Calculated properties

At the PBEsol level, NaAuTe2 in C2/m shows a mean distance between the tellurium site and the 2 closest atoms of 2.676 Å. According to HSE06+D3, C4O2Te4 in P2_1/c has a mean distance between the tellurium site and the 2 closest atoms of 2.116 Å. At the HSE06+D3 level, C5H8NO3PTe in P2_1/c shows a mean distance between the tellurium site and the 2 closest atoms of 2.424 Å.